PBE gives CuPt-ordered Ga2PAs(11-20) surface (9.8-Å-thick slab) a surface energy γ of 0.6 J/m2. r²SCAN+rVV10 gives NbAl(010) surface [Cmmm] (19.3-Å-thick slab) (remark: doubtful: it includes the strain energy of another functional's geometry) a surface energy γ of 2.0 J/m2.